First-principles data

We ran r²SCAN on HSE06 geometries on interstitial Ni in wurtzite GaN (P63mc) (charge +2, spin 1, about C3v symmetry, nucleus: Ga with 4 N at 1.91 to 2.01 Å and 1 Ni at 2.63 Å, 2.63 Å from the atom with the most spin, mean of 3 alike) (remark: the sign means little, as η is near 1) and found that its ⁶⁹Ga nuclear quadrupole coupling eQV_zz/h is 22.5 MHz.